solute H atom at the (111) pure twist boundary (Σ7 CSL) in fcc Cu, one solute atom per 1.16 nm²
functional: RPBE
remark: the same calculation in r2SCAN missed its lab check
segregation energy from an interstitial site in bulk Cu (negative if bound) (most stable site): -0.11 eV